Calculated properties

- Au1 Ca1 Ga1 In1 (0 1 0) surface in Cmc21, 5.3-Å-thick slab: DFT-r2SCAN mean nearest-neighbour distance 2.821 Å, distance between the top and bottom atomic planes of the slab 3.564 Å, shortest nearest-neighbor distance 2.651 Å
- Mg2PdBi in P4/mmm, Li substituting for Mg, 1 in 16: DFT-PBEsol substitutional energy 0.0 eV
- Te1 Zr7 in Fm-3m: DFT-HSE06 DOS within ~0.4 eV of EF 0.939 states/eV per atom
- S1 Sc1 Zr1 (1 0 0) surface in P4/nmm, 5.4-Å-thick slab: SG4 workfunction 3.3 eV